GGA-PBEsol gives the band of the Si-O stretch of OH bonded to Si (mixed with the motion of the slab's own bonds; the lower in wavenumber of 2 such; 4 modes per cell) at the reacting site before the step O-H* + O-Ru(C5H5)* → (O)2Ru* + CpH (earlier: RuCp2 binds at O-H and loses Cp as CpH) on OH-terminated amorphous SiO2 (4.1 OH nm⁻²) (1.5 nm² surface cell) (remark: not checked against measurements; one small patch, and a learned potential made the glass) an absolute IR intensity A per cell (E-field perpendicular to the surface) of 91 km/mol.